{"compound": "tetragonal CaZr2Ir3", "space_group": "#123", "method": "r²SCAN", "hyperbolic bandwidth [eV]": 0.00, "mean interband ε″ (800–2500 nm)": 37}
{"compound": "Pt3InO6", "space_group": "Cmmm", "method": "r²SCAN", "interband contribution to ε2 at 3 eV": 7.3, "interband contribution to ε2 at 5 eV": 7.6}
{"compound": "orthorhombic MoRu6Al5", "space_group": "#71", "method": "r²SCAN", "elastic stiffness constant C11 [GPa]": 403, "elastic stiffness constant C12 [GPa]": 155, "elastic stiffness constant C13 [GPa]": 149, "elastic stiffness constant C22 [GPa]": 401, "elastic stiffness constant C23 [GPa]": 154, "elastic stiffness constant C33 [GPa]": 405}
{"compound": "litharge (PbO)", "method": "HSE06", "calculated energy gap [eV]": 1.89, "lab value": "band gap 1.96 eV (α, direct)"}